First-principles data

We ran transition-state theory on PBEsol with r2SCAN+rVV10's prefactor on a single aluminum adatom on tantalum (110) subjected to 1.5% in-plane biaxial compression (remark: not checked against measurements) and found that its hop frequency per pathway in the easiest direction at 25 °C is 1.2e+07 s⁻¹, its hop frequency per pathway in the easiest direction at 100 °C is 1.6e+08 s⁻¹, its hop frequency per pathway in the easiest direction at 250 °C is 3e+09 s⁻¹ and its hop frequency per pathway in the easiest direction at 400 °C is 1.6e+10 s⁻¹.